* Au₂Ta₃ [I4/mmm], (001) slab, slab thickness = 22.8 Å: LDA density of states N(E) averaged over approximately E_F ± 0.2 eV 0.736 states/eV per atom
* Pt₃Ca₄ [R3̄m], (101̄1) slab, slab thickness = 4.1 Å: r2SCAN density of states N(E) averaged over approximately E_F ± 0.2 eV 0.245 states/eV per atom
* GaRh₂Sc₄ [R3̄m], (0001) slab, slab thickness = 14.5 Å: r2SCAN density of states N(E) averaged over approximately E_F ± 0.2 eV 0.549 states/eV per atom
* Ru2Si [C2/m]: WC density of states N(E) averaged over approximately E_F ± 0.2 eV 0.672 states/eV per atom
* Ir₂Ti₂Ca [I4/mmm], (100) slab, slab thickness = 4.2 Å: HSEsol+SOC density of states N(E) averaged over approximately E_F ± 0.2 eV 0.480 states/eV per atom
* L12 Ni₃Ge: r2SCAN density of states N(E) averaged over approximately E_F ± 0.2 eV 0.582 states/eV per atom, average v_F 1.517 10⁵ m/s
* MgCa₂Ba [P4mm], (110) slab, slab thickness = 11.6 Å: HSE06 (remark: doubtful) density of states N(E) averaged over approximately E_F ± 0.2 eV 1.098 states/eV per atom
* Mn4FeNi5 [C2/m]: PBEsol density of states N(E) averaged over approximately E_F ± 0.2 eV 1.005 states/eV per atom, spin polarization near E_F -66.46 %, maximum local spin moment 3.389 μ_B
* Cu₇Ag₂ [P3̄1m], (112̄0) slab, slab thickness = 4.6 Å: r2SCAN density of states N(E) averaged over approximately E_F ± 0.2 eV 0.382 states/eV per atom
* RuTi₄ [R3̄m], (112̄0) slab, slab thickness = 6.6 Å: vdW-DF-cx density of states N(E) averaged over approximately E_F ± 0.2 eV 1.574 states/eV per atom
* LaCoGe3 [I4mm]: r²SCAN+rVV10 density of states N(E) averaged over approximately E_F ± 0.2 eV 0.351 states/eV per atom
* Hf4Ru5Sn [P4/mmm], (110) surface, 9.1 Å film: r²SCAN+SOC (remark: doubtful) density of states N(E) averaged over approximately E_F ± 0.2 eV 0.552 states/eV per atom